First-principles data

ScMg2Ru (No. 71) by DFT (r2SCAN) -> average partial charge on scandium by Bader partitioning 1.38 e, average partial charge on magnesium by Bader partitioning 1.36 e, average partial charge on ruthenium by Bader partitioning -4.09 e
NaSr3RuO6 (No. 167) by DFT (r2SCAN) -> average partial charge on sodium by Bader partitioning 0.86 e, average partial charge on strontium by Bader partitioning 1.59 e, average partial charge on ruthenium by Bader partitioning 2.02 e, average partial charge on oxygen by Bader partitioning -1.28 e
Mg3Ni2In4 (No. 12) by DFT (r2SCAN) -> average partial charge on magnesium by Bader partitioning 1.48 e, average partial charge on nickel by Bader partitioning -0.90 e, average partial charge on indium by Bader partitioning -0.66 e
K2CdZnCl6 (No. 148) by r²SCAN+rVV10 -> average partial charge on potassium by Bader partitioning 0.88 e, average partial charge on cadmium by Bader partitioning 1.23 e, average partial charge on zinc by Bader partitioning 1.25 e, average partial charge on chlorine by Bader partitioning -0.71 e
K2PaNpN4 (No. 10) by DFT (r2SCAN) -> average partial charge on potassium by Bader partitioning 0.77 e, average partial charge on protactinium by Bader partitioning 2.49 e, average partial charge on neptunium by Bader partitioning 2.22 e, average partial charge on nitrogen by Bader partitioning -1.57 e
Rb2LiHgBr5 (No. 36) by r²SCAN+rVV10 -> average partial charge on rubidium by Bader partitioning 0.84 e, average partial charge on lithium by Bader partitioning 0.90 e, average partial charge on mercury by Bader partitioning 0.77 e, average partial charge on bromine by Bader partitioning -0.67 e
CsMn(CO3)2 (No. 2) by r²SCAN+U -> average partial charge on cesium by Bader partitioning 0.91 e, average partial charge on manganese by Bader partitioning 1.93 e, average partial charge on carbon by Bader partitioning 2.37 e, average partial charge on oxygen by Bader partitioning -1.26 e
MnPt6In (No. 123) by DFT (r2SCAN) -> average partial charge on manganese by Bader partitioning 1.13 e, average partial charge on platinum by Bader partitioning -0.38 e, average partial charge on indium by Bader partitioning 1.14 e
ScGa6Al2 (No. 14) by DFT (r2SCAN) -> average partial charge on scandium by Bader partitioning 1.37 e, average partial charge on gallium by Bader partitioning -0.46 e, average partial charge on aluminum by Bader partitioning 0.69 e
Sc2MgAu3 (No. 123) by DFT (r2SCAN) -> average partial charge on scandium by Bader partitioning 1.67 e, average partial charge on magnesium by Bader partitioning 1.59 e, average partial charge on gold by Bader partitioning -1.64 e
Y3NiSn7 (No. 38) by DFT (r2SCAN) -> average partial charge on yttrium by Bader partitioning 1.57 e, average partial charge on nickel by Bader partitioning -0.66 e, average partial charge on tin by Bader partitioning -0.58 e
Mg3Ni2Si3 (No. 63) by DFT (r2SCAN) -> average partial charge on magnesium by Bader partitioning 1.61 e, average partial charge on nickel by Bader partitioning -1.10 e, average partial charge on silicon by Bader partitioning -0.88 e
Ta5W4Fe (No. 123) by DFT (r2SCAN) -> average partial charge on tantalum by Bader partitioning 0.72 e, average partial charge on tungsten by Bader partitioning -0.71 e, average partial charge on iron by Bader partitioning -0.74 e
VFeCoBe (F-43m) by DFT (r2SCAN) -> average partial charge on vanadium by Bader partitioning 1.02 e, average partial charge on iron by Bader partitioning -1.10 e, average partial charge on cobalt by Bader partitioning -1.43 e, average partial charge on beryllium by Bader partitioning 1.51 e
Sc3ZrRu4 (No. 166) by DFT (r2SCAN) -> average partial charge on scandium by Bader partitioning 1.50 e, average partial charge on zirconium by Bader partitioning 1.48 e, average partial charge on ruthenium by Bader partitioning -1.49 e
Sc2Pt5Au (No. 55) by DFT (r2SCAN) -> average partial charge on scandium by Bader partitioning 1.72 e, average partial charge on platinum by Bader partitioning -0.60 e, average partial charge on gold by Bader partitioning -0.45 e
Nd3Ni2Sn7 (No. 65) by DFT (r2SCAN) -> average partial charge on neodymium by Bader partitioning 1.42 e, average partial charge on nickel by Bader partitioning -0.59 e, average partial charge on tin by Bader partitioning -0.44 e
Y2Pd3Zn5 (No. 15) by DFT (r2SCAN) -> average partial charge on yttrium by Bader partitioning 1.72 e, average partial charge on palladium by Bader partitioning -1.02 e, average partial charge on zinc by Bader partitioning -0.07 e
Ca3Ru4Si4 (No. 217) by DFT (r2SCAN) -> average partial charge on calcium by Bader partitioning 1.40 e, average partial charge on ruthenium by Bader partitioning -1.21 e, average partial charge on silicon by Bader partitioning 0.16 e
Pd2Ag8Au (No. 12) by DFT (r2SCAN) -> average partial charge on palladium by Bader partitioning -0.20 e, average partial charge on silver by Bader partitioning 0.09 e, average partial charge on gold by Bader partitioning -0.34 e
LaPdAuGa2 (No. 129) by DFT (r2SCAN) -> average partial charge on lanthanum by Bader partitioning 1.64 e, average partial charge on palladium by Bader partitioning -0.81 e, average partial charge on gold by Bader partitioning -1.36 e, average partial charge on gallium by Bader partitioning 0.26 e
Y2NiAu3 (Pmm2) by DFT (r2SCAN) -> average partial charge on yttrium by Bader partitioning 1.81 e, average partial charge on nickel by Bader partitioning -0.49 e, average partial charge on gold by Bader partitioning -1.05 e
La6P2SeS3 (No. 12) by r²SCAN+rVV10 -> average partial charge on lanthanum by Bader partitioning 1.62 e, average partial charge on phosphorus by Bader partitioning -1.86 e, average partial charge on selenium by Bader partitioning -1.45 e, average partial charge on sulfur by Bader partitioning -1.52 e
Ca4NiSn8 (No. 25) by DFT (r2SCAN) -> average partial charge on calcium by Bader partitioning 1.34 e, average partial charge on nickel by Bader partitioning -0.63 e, average partial charge on tin by Bader partitioning -0.59 e